DFT results

Formula & Space group & Functional & Remark & Energy relative to the P-42m order [meV/atom] \\
\hline
Au2WS4 & P222 & PET-MAD-S 1.6 (machine-learned potential) & doubtful: it includes the strain energy of another functional's geometry & 57.98 \\